Computed values

| Formula | Space group | Theory | Effective mass of electrons [mₑ] |
|---|---|---|---|
| Rh₄Sc₃YTe₄ | P4̄3m, cubic | mBEEF | 0.23 |